{"compound": "five-coordinate site of α-AlF3(01-12)", "system": "ligand transfer F* + BCl3 → Cl* + BFCl2, which hands Cl to a top Al atom (originally bonded to 5 F), A = 1.92 nm² per surface cell", "method": "r²SCAN+rVV10", "remark": "not checked against measurements", "E(most strongly bound state found) − E(separated reactants) [eV]": -1.49}